{"compound": "NH2/NH-terminated a-Si3N4 (4.3 NH2 nm⁻², 4.3 NH nm⁻²)", "system": "etch step (*N)Si(OH)3 + H2O(g) → *NH + Si(OH)4(g) (H2O breaking the last Si-N back bond; once the site has reacted with 2 H2O), at the Si that starts bonded to O at 1.63, O at 1.64, O at 1.64 and N at 1.71 Å, whose 1.71 Å bond breaks, 1.16 nm² cell", "method": "HSE06-D3(BJ)//r2SCAN+rVV10", "remark": "not checked against measurements; one patch of a glass that a learned potential made; one site of one small amorphous model; the surface is metastable, as it has a lower form", "adsorption energy before reaction (negative if bound) [eV]": -0.61}
{"compound": "(101) face of α-cristobalite (SiO2) bearing 4.9 single silanols (≡Si–OH) per square nanometre", "system": "reaction O-Si(OMe)3* + H2O → O-Si(OH)(OMe)2* + MeOH (co-reactant's ligand exchange; following O-H* + Si(OMe)4 → O-Si(OMe)3* + MeOH; the grafted Si is bonded to one O of the surface), 1.63 nm² cell", "method": "HSE06-D3(BJ)//r2SCAN+rVV10", "remark": "not checked against measurements", "adsorption energy before reaction (negative if bound) [eV]": -0.75, "reaction energy (from the separated reactants to the separated products) [eV]": 0.17, "reaction energy (from the separated reactants to the separated products, at the best site found) [eV]": 0.01, "reaction energy (from the separated reactants to the adsorbed products, before desorption) [eV]": -0.42, "desorption energy of the gaseous product [eV]": 0.60}
{"compound": "Ge(111) surface with each topmost Ge atom bonded to one H atom", "system": "etch step (*Ge)2GeF2 + HCl(g) → (*Ge)GeClF2 + *GeH (HCl breaking the Ge-Ge back bond; once the site has reacted with 1 HF), 1.25 nm² cell", "method": "RPBE//r2SCAN+rVV10", "remark": "not checked against measurements", "adsorption energy before reaction (negative if bound) [eV]": -0.05, "reaction energy (from the separated reactants to the product) [eV]": 0.29}
{"compound": "otherwise H-covered Si(001)-2×1", "system": "reaction Si(SiH3)4(g) → Si(SiH3)3* + SiH3* (dissociative adsorption) at neighbouring atoms of two dimers in one row (bare Si and bare Si), 2.36 nm² cell", "method": "r2SCAN+rVV10", "remark": "not checked against measurements", "adsorption energy before reaction (negative if bound) [eV]": -0.60, "reaction energy (from the separated reactants to the product) [eV]": -2.82}